Simulation summary

At the HSE06 ΔSCF on r²SCAN+rVV10 geometries level, an F atom (bonded to W, and to Al of the surface; one of 3 alike) of intact adsorbed WF6 on AlN(10-10) (clean surface) (coverage 1.08 × 10¹⁴ cm⁻²) (remark: not checked against measurements; partly dissociated, with a bond stretched by over 18%; at best metastable, as a reacted form is lower; less sure, as electrons probably drifted into a level that the hole pulls down) shows a ΔEB(F 1s) relative to W-bonded F in WF6 gas of -2.45 eV.

According to LAK on r²SCAN geometries, an O atom (bonded to 1 In, 1 Ga and 2 Zn; 3.55 Å from the defect) at an O vacancy (charge +2; the missing O was bonded to 1 Ga and 2 Zn; nearest metals Zn at 2.1 Å, Zn at 3.1 Å, Zn at 3.3 Å, Zn at 3.4 Å and In at 3.4 Å) in amorphous InGaZnO4 of low density (5.24 g/cm³) (remark: such values missed their lab check; a learned potential made the glass; includes a lasting rearrangement of the glass) has a ¹⁷O quadrupolar coupling constant C_Q of 4.10 MHz.

According to r²SCAN ΔSCF on r²SCAN+rVV10 geometries, a surface Co atom (bonded to H and 9 Co; level with the adsorbate-free surface's top heavy atom; one of 2 alike) beside reacted H2 (split into 2 × H (on Co)) on pristine Co(0001) (coverage 1.19 × 10¹⁴ cm⁻²) (remark: other products may be lower; about the mean of a spin-split line) has a Co 2p3/2 binding energy shift relative to the substrate peak of -0.06 eV, a Co 2p3/2 CLS in the initial-state approximation, relative to the substrate peak of -0.10 eV and a Co 2p3/2 XPS shift due to final-state effects, measured from the substrate's own peak of 0.04 eV.

According to rev-vdW-DF2, an ordered monolayer of the carboxylic acid C11H5F17O2 (R-COOH → RCOO* + H*, R = 1H,1H,2H,2H-perfluorodecyl, H* on a surface anion) on pristine α-Al2O3(0001) (molecules packed at 2.04 per nm², 2 to a cell) (remark: this kind of calculation missed its lab check; such tilts were far too large; a surface atom has sunk, which raises the work function, and another form may be as low) has a mean chain tilt from the substrate normal of 60.5 degrees.